Calculated properties

| compound | symmetry | case | functional | result |
|---|---|---|---|---|
| InSb3Se3Te3 | Cm, monoclinic | - | PBE+D3(BJ) | formation enthalpy -0.2 eV per atom |
| TiS2 | - | sheet | RPBE | IP 5.8 eV |